## MoP in P-6m2, +2.4% uniaxial strain along [1-100], other dimensions held
r2SCAN meta-GGA results
mean distance to the nearest neighbour: 2.466 Å
shortest distance from P to its first shell of neighbours: 2.466 Å
longest distance from P to its first shell of neighbours: 2.479 Å

## orthorhombic lanthanum gallate in Pnma, sheared by +3.6% between the [100] and [010] axes
DFT (PBEsol) results
mean distance to the nearest neighbour: 2.056 Å
shortest distance from La to its first shell of neighbours: 2.390 Å
longest distance from La to its first shell of neighbours: 2.868 Å